Ta segregated at the Σ9 (221)[1-10] symmetric tilt grain boundary in fcc Cu, substituting on the most open Cu site, one solute atom per 0.77 nm²; DFT-r2SCAN (remark: this method missed its lab check); energy change on moving the solute from a substitutional site in bulk Cu to the segregation site: -0.31 eV